DFT results

Task: estimate the GGA-PBE result for InGa2AlO6 (space group R3) (R3 order with 50% unlike pairs).
Answer: total energy with respect to the R3 configuration with 54% unlike-atom pairs 11.41 meV atom⁻¹